With r2SCAN, we obtain for manganese platinum germanide (MnPt5Ge) in P4/mmm a real dielectric function ε_1(633 nm) of -1.3 and an ε_2 at 633 nm of 33.

Calculations on intermetallic MgZr2Cu2 in P4/mbm with r2SCAN yield an unsigned quadrupole coupling constant (QCC) of Zr of 20.5 MHz, a position of the highest-frequency peak in the zirconium NQR spectrum of 5.61 MHz, a zz component of the Cu electric-field-gradient tensor in its principal axis system of -2.37 ×10²¹ V/m², an asymmetry parameter η of the Cu EFG tensor of 0.87, an unsigned quadrupole coupling constant (QCC) of Cu of 12.6 MHz and a position of the highest-frequency peak in the copper NQR spectrum of 7.06 MHz.